clean (0001) surface of ruthenium, reaction Hf(NMe2)4 → C8H23HfN4* + H* (by C-H scission; Hf(NMe2)4 = tetrakis(dimethylamido)hafnium) at a full inhibitor layer of 1-octanethiol (bound by OctSH → C8H17S* + ½ H2; 5.7 per nm²), A = 1.57 nm², P = 10 Pa
functional: transition-state theory on rev-vdW-DF2//r²SCAN+rVV10
remark: not checked against measurements; a structure isn't fully relaxed; from a constrained structure, not a true saddle; the inhibitors move aside, over an unknown barrier; with estimated vibrations
Arrhenius activation energy for reaction from the adsorbed state (250 °C): 6.18 eV
lg(k/s⁻¹) for the reaction starting from the adsorbed state, 250 °C: -50.9
decadic logarithm of the reaction probability per incident molecule at 250 °C: -66.9

clean (110) surface of tungsten, reaction SiH2(NEt2)2 → SiH(NEt2)2* + H* (SiH2(NEt2)2 = bis(diethylamino)silane) at a full inhibitor layer of aniline (bound by aniline → C6H6N* + ½ H2; 2.7 per nm²), A = 1.48 nm², P = 10 Pa
functional: transition-state theory on r²SCAN+rVV10
remark: not checked against measurements; from a constrained structure, not a true saddle; the top may be a constrained point on the way into the layer; with estimated vibrations
Arrhenius activation energy for reaction from the adsorbed state (250 °C): 0.53 eV
log10 of the forward prefactor in s⁻¹ at 250 °C, with the adsorbed state as the initial state: 12.2
lg(k/s⁻¹) for the reaction starting from the adsorbed state, 250 °C: 7.2
log10 of the rate constant of the reverse reaction in s⁻¹ at 250 °C: 8.6
decadic logarithm of the reaction probability per incident molecule at 250 °C: -4.4

clean (110) surface of molybdenum, reaction Mo(CO)6 → Mo(CO)5* + CO* at a full inhibitor layer of pyridine (bound by pyridine → C5H4N* + ½ H2; 4.6 per nm²), less one molecule per cell,, A = 1.54 nm², P = 10 Pa
functional: transition-state theory on rev-vdW-DF2//r²SCAN+rVV10
remark: not checked against measurements; from a constrained structure, not a true saddle; the rate leaves out the wait in a deeper state, so may be far too fast; the top may be a constrained point on the way into the layer; with estimated vibrations
Arrhenius activation energy for reaction from the adsorbed state (250 °C): 0.08 eV
lg(k/s⁻¹) for the reaction starting from the adsorbed state, 250 °C: 8.6
log10 of the rate constant of the reverse reaction in s⁻¹ at 250 °C: -4.9
decadic logarithm of the reaction probability per incident molecule at 250 °C: -5.6

bare TiN(100), reaction Ru(EtCp)2 → C14H17Ru* + H* (by C-H scission, on the surface's metal atoms; Ru(EtCp)2 = bis(ethylcyclopentadienyl)ruthenium) at a full inhibitor layer of diethyl disulfide (bound by Et2S2 → 2 C2H5S*; 2.8 per nm²), less one molecule per cell,, 1.78 nm² cell, gas at 10 Pa
functional: transition-state theory on r²SCAN+rVV10
remark: not checked against measurements; with estimated vibrations
Arrhenius activation energy for reaction from the adsorbed state (250 °C): 1.94 eV
log10 of the forward prefactor in s⁻¹ at 250 °C, with the adsorbed state as the initial state: 13.5
lg(k/s⁻¹) for the reaction starting from the adsorbed state, 250 °C: -5.2
decadic logarithm of the reaction probability per incident molecule at 250 °C: -16.9

aminated (001) facet of monoclinic HfO2 with bridge sites occupied by NH2 at 3.8 groups/nm² and OH at 3.8 groups/nm², reaction O-H* + Hf(NMe2)4 → O-Hf(NMe2)3* + HNMe2 (Hf(NMe2)4 = tetrakis(dimethylamido)hafnium), A = 1.06 nm², P = 10 Pa
functional: transition-state theory on optB88-vdW//r²SCAN+rVV10
remark: r2SCAN+rVV10 missed its lab check on sticking probabilities; a lower path may exist; crowded by its periodic images; the slab has a lower form
Arrhenius activation energy for reaction from the adsorbed state (250 °C): 0.15 eV
lg(k/s⁻¹) for the reaction starting from the adsorbed state, 250 °C: 12.6
log10 of the rate constant of the reverse reaction in s⁻¹ at 250 °C: 11.1
decadic logarithm of the reaction probability per incident molecule at 250 °C: -0.1

amorphous SiO2 with 4.1 OH per nm², reaction [C8H18O3P]* + Ru(tmm)(CO)3 → [C8H18O3P]Ru(tmm)(CO)2* + CO (Ru(tmm)(CO)3 = tricarbonyl(trimethylenemethane)ruthenium) at a full inhibitor layer of octylphosphonic acid (bound by OctPO3H2 + OH* → PC8H18O3* + H2O; 4.1 per nm²), less one molecule per cell,, 1.45 nm² cell, gas at 10 Pa
functional: transition-state theory on optB88-vdW//r²SCAN+rVV10
remark: not checked against measurements; an unconfirmed saddle; one patch of a glass that a learned potential made; the reference layer relaxed to a lower form; the slab has a lower form; with estimated vibrations
Arrhenius activation energy for reaction from the adsorbed state (250 °C): 2.13 eV
lg(k/s⁻¹) for the reaction starting from the adsorbed state, 250 °C: -8.6
log10 of the rate constant of the reverse reaction in s⁻¹ at 250 °C: 10.8
decadic logarithm of the reaction probability per incident molecule at 250 °C: -19.9

clean (100) surface of copper, reaction MoCl5 → MoCl5* (between the inhibitors) at a full inhibitor layer of butanethiol (bound by BuSH → C4H9S* + ½ H2; 5.9 per nm²), less one molecule per cell,, A = 1.01 nm², P = 10 Pa
functional: transition-state theory on rev-vdW-DF2//r²SCAN+rVV10
remark: not checked against measurements; from a constrained structure, not a true saddle; the adsorbed precursor is ionized, so this holds only at about one per cell; the inhibitors move aside, over an unknown barrier; the reference layer relaxed to a lower form; the top may be a constrained point on the way into the layer; with estimated vibrations
Arrhenius activation energy for reaction from the adsorbed state (400 °C): 0.61 eV
lg(k/s⁻¹) for the reaction starting from the adsorbed state, 400 °C: 7.6
lg(r_f / s⁻¹) per site, reverse reaction excluded, T = 400 °C: 4.1

amorphous Al2O3 with 7.2 F per nm², reaction Ru(dmbd)(CO)3 → Ru(dmbd)(CO)2* + CO (Ru(dmbd)(CO)3 = tricarbonyl(2,3-dimethylbutadiene)ruthenium), 1.11 nm² cell, gas at 10 Pa
functional: transition-state theory on HSE06-D3(BJ)//r²SCAN+rVV10
remark: r2SCAN+rVV10 missed its lab check on sticking probabilities; one patch of a glass that a learned potential made; the slab has a lower form
Arrhenius activation energy for reaction from the adsorbed state (250 °C): 1.56 eV
lg(k/s⁻¹) for the reaction starting from the adsorbed state, 250 °C: -1.3
log10 of the rate constant of the reverse reaction in s⁻¹ at 250 °C: 10.3
decadic logarithm of the reaction probability per incident molecule at 250 °C: -9.0

NH2/NH-terminated amorphous Si3N4 (4.3 NH2/nm², 4.3 NH/nm²), reaction [C8H17O3P]H* + MoO2Cl2 → [C8H17O3P]MoO2Cl* + HCl at a full inhibitor layer of octylphosphonic acid (bound by OctPO3H2 + NH2* → PC8H18O3* + NH3; 4.3 per nm²), less one molecule per cell,, A = 1.16 nm², P = 10 Pa
functional: transition-state theory on HSE06-D3(BJ)//r²SCAN+rVV10
remark: not checked against measurements; an unconfirmed saddle; its edge-sharing tetrahedra may be unusually reactive; one patch of a glass that a learned potential made; the reference layer relaxed to a lower form; the slab has a lower form; with estimated vibrations
Arrhenius activation energy for reaction from the adsorbed state (400 °C): 0.47 eV
lg(k/s⁻¹) for the reaction starting from the adsorbed state, 400 °C: 8.2
decadic logarithm of the reaction probability per incident molecule at 400 °C: -4.8